DFT results

compound, symmetry, case, functional, remark, surface formation energy [J m⁻²], experiment
wolframite-type MnMoO₄, P2/c, "(001) face, 5.0 Å thick film", MACE-MPA-0 (machine-learned potential), not the ground state, 0.59, -
F₃Lu, P-3c1, "(0001) face, 6.8 Å thick film", PBEsol, -, 0.53, -
hafnon (HfO₄Si), -, "(110) face, 4.7 Å thick film", SevenNet-l3i5 (machine-learned potential), -, 1.24, -
AgCrTe2, R3m, "(11-20) surface, 8.2 Å film", r2SCAN, doubtful: it includes the strain energy of another functional's geometry, 0.41, -
Ag₂Na₂OTe, Cmm2, "(100) face, 8.2 Å thick film", PBE, -, 0.10, -
θ-Al₂O₃, -, "(001) face, 5.5 Å thick film", PBE+D3(BJ), doubtful: it includes the strain energy of another functional's geometry, 1.37, Al2O3 (phase not stated): mean surface energy 0.905 J/m² (polycrystal)
orthorhombic Ag₃Sn, -, "(100) face, 9.8 Å thick film", PBE+D3, doubtful: it includes the strain energy of another functional's geometry, 1.01, -
CMo, P6₃/mmc, "(10-10) face, 10.1 Å thick film", PBE, -, 2.15, -
CoRh, P-6m2, "(11-20) face, 5.3 Å thick film", PBE, -, 2.32, -
SeTe₂Zn₃, Imm2, "(100) face, 8.4 Å thick film", MACE-MPA-0 (machine-learned potential), -, 0.21, -
CSeTa₂, Imm2, "(010) face, 8.1 Å thick film", r2SCAN, doubtful: it includes the strain energy of another functional's geometry, 2.19, -
C54 TiSi2, Fddd, "(001) surface, 12.8 Å film", PET-OMat-S (machine-learned potential), -, 1.71, -
Al₃Sn, I4/mmm, "(100) face, 4.3 Å thick film", PBEsol, -, 0.73, -
Co₄Ir, C2/m, "(001) face, 16.1 Å thick film", PBE, -, 2.61, -
niningerite (MgS), -, "(001) face, 12.9 Å thick film", PBEsol, -, 0.50, -
ordered Ga₀.₈Al₀.₂P, I-4m2, "(100) face, 5.8 Å thick film", r2SCAN, doubtful: it includes the strain energy of another functional's geometry, 1.00, -